Simulation summary

r2SCAN meta-GGA gives PtBaH2 (R-3m, No. 166) a me* of 0.40 m0.
r2SCAN meta-GGA gives ordered In0.25Ga0.75P0.25Sb0.75 (P3m1, No. 156) (uniaxially strained by -3% along [1-100], zero transverse strain) a frequency of the lowest Γ-point optical mode (negative values denote imaginary frequencies) of 31.37 cm⁻¹.
OFR2 predicts that Zr3YN4 (Pm-3m, No. 221) has an E_f of -1.96 eV atom⁻¹.
r2SCAN+D3(BJ) gives TlBa2IO6 (R-3, No. 148) a static dielectric constant ε0 of 17.8.